First-principles data

Cu4Ga4NiPt (space group No. 99) by PW91 → volume per atom 13.8 A^3/atom
Cl3HRb4 (space group No. 139) by PET-OMat-S (machine-learned potential) → volume per atom 35.9 A^3/atom
ordered InSe0.75S0.25 (space group No. 156), P3m1 ordering, 0% unlike pairs by PET-MAD-S 1.6+D3(BJ) (machine-learned potential) → compression modulus 30 GPa
Ba2ZrTiO6 (space group P4mm), -3% biaxial strain in the (110) plane by DFT (PBEsol) → volume per atom 13.1 A^3/atom
Sc5GaN6 (space group C2/m) by DFT (PBE) (remark: doubtful: the gap is so narrow that the bands may be inverted) → reciprocal of the direction-averaged inverse hole effective mass 0.361 m0
Ca2Cl6Zn, two-dimensional crystal by HSE06@PBE → calculated min. direct gap 5.899 eV
Ir2Al9 (space group P21/c), -3.6% uniaxial strain along [001], other dimensions held by PET-OMat-S (machine-learned potential) → E_strain 14.32 meV atom⁻¹, σ (uniaxial, tension positive) -7.965 GPa
half-Heusler BiMgNi by PET-OMat-S (machine-learned potential) → volume per atom 20.4 A^3/atom
Hf2N4TiV (space group No. 99), at a pressure of 4 GPa by DFT (r2SCAN) → lattice constant a 3.084 Å, length of lattice vector c 8.727 Å, mass density 10.24 g/cm^3, mean NN distance 2.071 Å, shortest Hf–X distance (X in the first shell) 2.071 Å, first-shell Hf bond distance (max.) 2.354 Å
NiAs-type NbS (space group P63/mmc), +2% biaxial strain in the (0001) plane by DFT (r2SCAN) → lowest zone-center optical phonon frequency (negative if imaginary) 146.7 cm-1
Ge2Sc2Te5 (space group No. 164), uniaxially strained by +2.4% along [11-20] by HSEsol → calculated E_g 0.97 eV
F5Fe4O3 (space group No. 38), uniaxially strained by -0.75% along [010] by DFT (PBE) → lattice constant a 6.070 Å, cell length b 7.036 Å, length of lattice vector c 6.387 Å, mass density 4.461 g/cm^3, mean NN distance 1.953 Å, shortest F–X distance (X in the first shell) 2.024 Å
Cs2LiVS4 (space group Fddd), +1.2% uniaxial strain along [010] by DFT-LDA → reciprocal of the direction-averaged inverse hole effective mass 1.894 m0, E_strain 0.220 meV atom⁻¹, σ (uniaxial, tension positive) 0.211 GPa
ordered In0.5Ga0.5Se0.75Te0.25, two-dimensional crystal, biaxial strain ε_∥ = +3% by DFT (r2SCAN) (remark: doubtful) → valence band maximum below the vacuum level 5.78 eV
delafossite LaCuO2 (space group R-3m), -1.5% biaxial strain in the (0001) plane by HSE06+D3(BJ) → calculated E_g 4.01 eV
GaO6Ti3 (space group No. 146) by DFT (PBEsol) → calculated E_g 0.00 eV
Mn6NiPt (space group No. 123) by DFT (PBE) → average DOS within approximately ±0.2 eV of the Fermi level 1.243 states/eV per atom, spin polarization around the Fermi energy 8.54 %, largest single-site spin moment (m_max) 1.419 μ_B
wurtzite SiGe (space group P63mc) by DFT (PBE) → volume per atom 22.1 A^3/atom
2H-gallium antimonide, uniaxially strained by -1% along [0001] by MACE-MPA-0+D3(BJ) (machine-learned potential) → volume per atom 28.5 A^3/atom
chalcopyrite lithium thioindate by DFT-LDA → reciprocal of the direction-averaged inverse hole effective mass 0.546 m0
GaAl2P3 (space group C222) by DFT (PBEsol) → volume per atom 20.4 A^3/atom
ordered In0.5Ga0.5Bi (space group No. 156) by DFT (PBEsol) → average DOS within approximately ±0.2 eV of the Fermi level 0.097 states/eV per atom, Hill-averaged shear modulus G_H 16.92 GPa, Hill-averaged Young's modulus 44.26 GPa, elastic constant C11 61.44 GPa, elastic constant C12 29.41 GPa, elastic constant C13 22.02 GPa
B2CoNi2Pt (space group No. 42), with the lattice vectors of FeCoNi2B2 by rVV10 → net magnetization 0.14 Bohr magnetons per atom
BiHf2LiO6 (space group No. 123) by hybrid DFT (HSE06) → calculated E_g 3.15 eV
bct tin (space group No. 139) by PBE+D3(BJ) → compression modulus 53 GPa [measured: bulk modulus = 56.65 GPa (body-centered tetragonal, high-pressure phase, extrapolated to zero pressure, diamond anvil XRD)]
ordered Ga0.25Al0.75As0.75Sb0.25 (space group No. 8), shear strain of +1.5% between the [001] and [010] directions by DFT-LDA → calculated E_g 0.82 eV
Ta2Mo2S5Se3 (space group Pm), +1.5% shear strain between [100] and [010] by DFT-LDA (remark: doubtful) → average DOS within approximately ±0.4 eV of the Fermi level 0.465 states/eV per atom
Mo2SSe3, sheet, -1.5% uniaxial strain along a shortest lattice vector by DFT (PBEsol) (remark: doubtful) → valence band maximum below the vacuum level 5.30 eV
ReS4V (space group No. 187) by DFT (r2SCAN) → average DOS within approximately ±0.2 eV of the Fermi level 0.869 states/eV per atom
Al3Ge2Ni5 (space group No. 123) by DFT (PBE) → volume per atom 12.5 A^3/atom
MoS4Sn (space group No. 187) by DFT-LDA (remark: without LO-TO splitting) → highest phonon wavenumber at q = 0 (without LO–TO splitting) 429 cm-1
FeMnTe2 (space group No. 164), +0.5% isotropic strain within the (0001) plane by DFT (PBE) → average DOS within approximately ±0.2 eV of the Fermi level 0.572 states/eV per atom, spin polarization around the Fermi energy 12.08 %, largest single-site spin moment (m_max) 3.327 μ_B